First-principles data

| compound | system | functional | remark | emission FWHM at 0 K for electron capture in charge state 0 [eV] | spectral width of the emission at T = 0 K (h⁺ capture, initial q = -1) [eV] |
|---|---|---|---|---|---|
| zinc-blende Si₀.₅Ge₀.₅ | B_Si–V_Ge pair, an ordered alloy, net spin 1 μB at charge 0 and 0 μB at charge -1 | HISS | the same atoms are lower as another defect; the spin is unsure; such values missed their lab check | 0.07 | 0.08 |